| Crystal | Space group | System | Method | Result |
|---|---|---|---|---|
| FeCoB | Ima2 | (010) surface, 7.6 Å film | PBE | density of states within about 0.2 eV of the Fermi energy 0.847 states/eV per atom; spin polarization near the Fermi level -46.09 %; highest spin magnetic moment among all atomic sites 2.572 Bohr magnetons |
| tantalum phosphide | P-6m2 | (11-20)-oriented surface, film thickness 11.5 Å | PBEsol | density of states within about 0.2 eV of the Fermi energy 0.438 states/eV per atom |
| rhodium ditelluride | Pnnm | - | revPBE | density of states within about 0.2 eV of the Fermi energy 0.728 states/eV per atom |
| WMoSi₄ | Cmmm | (1 0 0)-oriented surface, film thickness 9.0 Å | PBEsol | density of states within about 0.2 eV of the Fermi energy 0.463 states/eV per atom |
| InAlCTe | R3m | (11-20)-oriented surface, film thickness 5.3 Å | PBE+D4 | density of states within about 0.2 eV of the Fermi energy 0.604 states/eV per atom |
| WSiC₂ | P3m1 | (11-20)-oriented surface, film thickness 9.3 Å | PBE | density of states within about 0.2 eV of the Fermi energy 0.350 states/eV per atom |
| Pd₂PtCo₃O₆ | - | film with its surfaces parallel to the (100) planes, thickness ≈ 13 Å, indices referred to the ordered cell | PBE | density of states within about 0.2 eV of the Fermi energy 0.447 states/eV per atom |
| NbWMoS₆ | Cm | 2D sheet, 2-layer-thick film | LDA | density of states within about 0.2 eV of the Fermi energy 0.389 states/eV per atom |